Task: estimate the rev-vdW-DF2 result for an ordered monolayer of the phosphonic acid C12H11O3P (R-PO(OH)2 → RPO3H* + H*, R = biphenyl-4-yl, H* on a surface anion) on bare wurtzite ZnO(10-10) (molecular coverage 3.98 nm⁻², 2 per periodic cell) (remark: protons moved, so the layer isn't quite the equation's product).
Answer: mean number of bonds to the surface 2 per molecule and mean bond length from the molecule's O to the surface's Zn 2.02 Å

Task: estimate the rev-vdW-DF2 result for an ordered monolayer of the thiol C6H6S (R-SH → RS* + H*, R = phenyl, H* on a surface anion) on bare tetragonal SrTiO3(001), SrO-ended (molecular coverage 3.3 nm⁻², 1 per periodic cell).
Answer: mean number of bonds to the surface 2 per molecule and mean bond length from the molecule's S to the surface's Sr 3.00 Å

Task: estimate the rev-vdW-DF2 result for an ordered monolayer of the carboxylic acid C7H6O2 (R-COOH → RCOO* + ½ H2, R = phenyl) on adsorbate-free Rh(111) surface (molecular coverage 4.02 nm⁻², 2 per periodic cell).
Answer: mean number of bonds to the surface 2 per molecule and mean bond length from the molecule's O to the surface's Rh 2.08 Å

Task: estimate the rev-vdW-DF2 result for an ordered monolayer of the thiol C4H10S (R-SH → RS* + H*, R = butyl, H* on a surface anion) on bare (-111) surface of the monoclinic polymorph of ZrO2 (molecular coverage 4.51 nm⁻², 2 per periodic cell) (remark: protons moved, so the layer isn't quite the equation's product).
Answer: mean number of bonds to the surface 1.5 per molecule

Q: What does rev-vdW-DF2 give for an ordered monolayer of the carboxylic acid C8H8O2 (R-COOH → RCOO* + ½ H2, R = benzyl) on bare Ta(110) (4.35 molecules per nm², 2 per cell) (remark: a carboxylate has bent over, and binds through its carbon too)?
A: The mean number of bonds to the surface is 8 per molecule, the mean bond length from the molecule's O to the surface's Ta is 2.21 Å and the mean bond length from the molecule's C to the surface's Ta is 2.49 Å.

Task: estimate the rev-vdW-DF2 result for an ordered monolayer of the thiol C6H6S (R-SH → RS* + H*, R = phenyl, H* on a surface anion) on bare RuO2(110) (5.1 molecules per nm², 2 per cell) (remark: r2SCAN+rVV10's magnetism here may be an artefact; without spin, though the layer may be magnetic).
Answer: mean number of bonds to the surface 1 per molecule and mean bond length from the molecule's S to the surface's Ru 2.35 Å

Task: estimate the rev-vdW-DF2 result for an ordered monolayer of the thiol C6H6S (R-SH → RS* + H*, R = phenyl, H* on a surface anion) on uncoated rutile-phase GeO2(110) (molecular coverage 3.74 nm⁻², 2 per periodic cell) (remark: sensitive to the slab's thickness).
Answer: mean number of bonds to the surface 1 per molecule and mean bond length from the molecule's S to the surface's Ge 2.38 Å

Task: estimate the rev-vdW-DF2 result for an ordered monolayer of the carboxylic acid C8H8O2 (R-COOH → RCOO* + ½ H2, R = benzyl) on adsorbate-free Cu(100) surface (molecular coverage 3.94 nm⁻², 2 per periodic cell).
Answer: mean number of bonds to the surface 3 per molecule and mean bond length from the molecule's O to the surface's Cu 2.09 Å

Task: estimate the rev-vdW-DF2 result for an ordered monolayer of the sulfonic acid C6H6O3S (R-SO3H → RSO3* + ½ H2, R = phenyl) on adsorbate-free Al(111) surface (molecular coverage 3.63 nm⁻², 1 per periodic cell).
Answer: mean number of bonds to the surface 2 per molecule and mean bond length from the molecule's O to the surface's Al 1.96 Å

Task: estimate the rev-vdW-DF2 result for an ordered monolayer of the phosphonic acid C6H7O3P (R-PO(OH)2 → RPO3H* + H*, R = phenyl, H* on a surface anion) on bare GaN(10-10) (2.43 molecules per nm², 2 per cell) (remark: protons moved, so the layer isn't quite the equation's product).
Answer: mean number of bonds to the surface 2 per molecule and mean bond length from the molecule's O to the surface's Ga 1.86 Å

Q: What does rev-vdW-DF2 give for an ordered monolayer of the carboxylic acid C13H10O2 (R-COOH → RCOO* + H*, R = biphenyl-4-yl, H* on a surface anion) on uncoated rutile-phase SnO2(110) (molecular coverage 4.66 nm⁻², 2 per periodic cell) (remark: sensitive to the slab's thickness; not every molecule is bonded to the surface; protons moved, so the layer isn't quite the equation's product)?
A: The mean number of bonds to the surface is 1 per molecule and the mean bond length from the molecule's O to the surface's Sn is 2.16 Å.